Hf2SnGeO8 (space group Immm, #71) by DFT (PBEsol) -> harmonic mean of the directional hole effective masses 1.689 m_e
In5AlAs5P (space group Pmm2, #25) by r2SCAN meta-GGA -> harmonic mean of the directional hole effective masses 0.312 m_e, ΔE_mix vs. Pmm2 In5AlP6 and Pmm2 In5AlAs6 3.054 meV/atom
Th4O4Se3S (space group I4mm) by DFT (PBEsol) -> harmonic mean of the directional hole effective masses 0.349 m_e, polycrystalline shear modulus in the Voigt-Reuss-Hill approximation 66.47 GPa, Hill-averaged Young's modulus 171.1 GPa, highest phonon frequency at q = 0 for the cell used in the calculation 492.3 1/cm, ΔE_mix vs. P4/nmm ThOSe and P4/nmm ThOS 7.661 meV/atom, Hill-averaged Poisson ratio 0.287
indium(II) telluride (InTe) (space group P63/mmc, #194), freestanding sheet, 1 layer by DFT-LDA -> harmonic mean of the directional hole effective masses 3.233 m_e
Mg2TiSnO6 (space group R3, #146) by PBEsol+U -> harmonic mean of the directional hole effective masses 1.772 m_e
aluminium nitride (AlN) by DFT (PBEsol) -> harmonic mean of the directional hole effective masses 0.646 m_e
Hg2AlIn3Te8 (space group C2, #5) by PBEsol+D3 -> harmonic mean of the directional hole effective masses 0.143 m_e, ΔE_mix vs. I-4 HgAl2Te4 and I-4 HgIn2Te4 4.836 meV/atom
Sr2Pb2ZrSnTi2O12 (space group I4mm, #107) by r2SCAN meta-GGA (remark: doubtful) -> harmonic mean of the directional hole effective masses 1.579 m_e
WMoTe4 (space group Cm, #8) by GLLB-SC (remark: doubtful) -> harmonic mean of the directional hole effective masses 1.589 m_e
InGa2Al3As2P4 (space group Cm, #8) by PBE+D4 -> harmonic mean of the directional hole effective masses 0.274 m_e, ΔE_mix vs. Cm InGa2Al3As6 and Cm InGa2Al3P6 3.960 meV/atom
AlGa2F9 (space group P-3m1, #164) by DFT (PBEsol) (remark: doubtful) -> harmonic mean of the directional hole effective masses 2.365 m_e
H8AsPF2 (space group Cm) by PBE+D3(BJ) (remark: doubtful) -> harmonic mean of the directional hole effective masses 4.391 m_e
Rb3Ge3Br2ClI6 (space group Cm, #8) by PBE+D3(BJ) -> harmonic mean of the directional hole effective masses 0.078 m_e
Mg6As2PBr3 (space group R32, #155) by TPSS -> harmonic mean of the directional hole effective masses 0.546 m_e, ΔE_mix vs. P-6m2 Mg2PBr and P-6m2 Mg2AsBr -1.060 meV/atom
HfTiS4 (space group P21212, #18) by WC (remark: doubtful: the gap is so narrow that the bands may be inverted) -> harmonic mean of the directional hole effective masses 0.166 m_e
CaGe2Sn3O6 (space group Cm, #8) by DFT (PBE) -> harmonic mean of the directional hole effective masses 1.782 m_e
BST 50/50 (BaSrTi2O6) (space group Fm-3m, #225) by r2SCAN meta-GGA (remark: doubtful) -> harmonic mean of the directional hole effective masses 1.138 m_e
GeSb2Se4 (space group R3m) by AM05 (remark: doubtful: the gap is so narrow that the bands may be inverted) -> harmonic mean of the directional hole effective masses 0.150 m_e
rhombohedral dibismuth triselenide (space group R-3m, #166) by r2SCAN+D3(BJ) -> harmonic mean of the directional hole effective masses 0.284 m_e; vs measured: hole mass 0.25 m_e (density-of-states, from transport)
BaSrZrSnO6 (space group I4/mmm) by DFT (PBEsol) (remark: doubtful) -> harmonic mean of the directional hole effective masses 1.283 m_e
lead(II) selenite (PbSeO3) (space group P21/m, #11), freestanding sheet, 1 layer by DFT-LDA (remark: doubtful) -> harmonic mean of the directional hole effective masses 2.474 m_e
SiGeC14 (space group Imm2, #44) by DFT (PBE) -> harmonic mean of the directional hole effective masses 0.534 m_e, ΔE_mix vs. Amm2 SiC7 and Amm2 GeC7 2.008 meV/atom
Al2PAs (space group R3m, #160) by r2SCAN meta-GGA -> harmonic mean of the directional hole effective masses 0.301 m_e
InAlGa2AsPSb2 (space group Cm, #8) by AM05 -> harmonic mean of the directional hole effective masses 0.082 m_e, ΔE_mix vs. Cm InGa3AsPSb2 and Cm InAl3AsPSb2 -6.684 meV/atom